Q: What does DFT-r2SCAN give for the (001) surface of V2Mn5Co2Al3 (I-4m2)?
A: The surface energy per unit area is 2.11 J/m2.

Task: estimate the r2SCAN+rVV10 result for a (11-2) slab of C5H8ON2F4 (C2/c).
Answer: surface energy per unit area 0.16 J/m2

Task: estimate the r2SCAN+rVV10 result for a (101) slab of ordered AgGa0.5Al0.5Se2 (I-4).
Answer: surface energy per unit area 0.49 J/m2

Task: estimate the r2SCAN+rVV10 result for a (210) slab of Ga6CdAs4Se4 (F-43m).
Answer: surface energy per unit area 0.71 J/m2

Task: estimate the r2SCAN+rVV10 result for a (111) slab of MgBr2·6H2O (C2/m) (remark: perhaps lowered by a distortion).
Answer: surface energy per unit area 0.18 J/m2

Task: estimate the DFT-PBEsol result for a (110) slab of V2Cs5Se6 (C2/m).
Answer: surface energy per unit area 0.11 J/m2

Task: estimate the r2SCAN+rVV10 result for a (0001) slab of Cd2LaKTe2S2 (P-3m1).
Answer: surface energy per unit area 0.48 J/m2

Q: What does DFT-r2SCAN give for a (110) slab of Al3Sr (Cmcm)?
A: The surface energy per unit area is 0.80 J/m2.

Task: estimate the DFT-r2SCAN result for a (10-11) slab of Au3Ag3Ge4Si6P12 (R3m) (remark: may be polar).
Answer: surface energy per unit area 0.99 J/m2

Q: What does r2SCAN+rVV10 give for a (10-11) slab of Ag2ZrP2O8 (P-3)?
A: The surface energy per unit area is 0.62 J/m2.

Task: estimate the DFT-r2SCAN result for a (11-23) slab of Be13Pd2Li3 (P-6m2).
Answer: surface energy per unit area 1.94 J/m2

Task: estimate the DFT-r2SCAN result for the (110) surface of MgSnP2 (I-42d).
Answer: surface energy per unit area 0.80 J/m2

Q: What does DFT-r2SCAN give for a (105) slab of ZnSb2 (I41/amd)?
A: The surface energy per unit area is 0.47 J/m2.

Task: estimate the DFT-r2SCAN result for a (131) slab of TaTiYO6 (P21/c).
Answer: surface energy per unit area 1.21 J/m2

Q: What does r2SCAN+rVV10 give for a (101) slab of SnZrCdS4 (Imma)?
A: The surface energy per unit area is 0.28 J/m2.

Q: What does DFT-r2SCAN give for the (001) surface of PbTi3O7 (I-4m2)?
A: The surface energy per unit area is 0.57 J/m2.

Q: What does DFT-PBEsol give for a (01-15) slab of Po2Te3 (R-3m)?
A: The surface energy per unit area is 0.23 J/m2.

Q: What does r2SCAN+rVV10 give for a (0001) slab of Bi2SrLi2Na2 (R-3m)?
A: The surface energy per unit area is 0.31 J/m2.

Q: What does DFT-r2SCAN give for the (1-10) surface of AgMgF5 (P-1)?
A: The surface energy per unit area is 0.33 J/m2.

Task: estimate the r2SCAN+rVV10 result for the (0001) surface of Sb7Te13 (P-3m1).
Answer: surface energy per unit area 0.18 J/m2

Q: What does r2SCAN+rVV10 give for a (100) slab of AuTlS2 (I-42d) (remark: perhaps lowered by a distortion)?
A: The surface energy per unit area is 0.42 J/m2.

Q: What does r2SCAN+rVV10 give for a (010) slab of (C2H6)(CH4)(HCl)2(PBrF2) (P-1) (remark: perhaps lowered by a distortion)?
A: The surface energy per unit area is 0.08 J/m2.

Q: What does DFT-r2SCAN give for a (001) slab of AuRa2O4 (I4/mmm)?
A: The surface energy per unit area is 0.41 J/m2.

Task: estimate the r2SCAN+rVV10 result for a (100) slab of Y2Bi12O26Te6S (Fmm2).
Answer: surface energy per unit area 0.25 J/m2